DFT results

Calculations on Zn2Cd2STe3 [C2] with Stillinger-Weber (force field) (remark: without LO-TO splitting) yield a highest-frequency Γ mode without LO–TO splitting of 411 cm-1.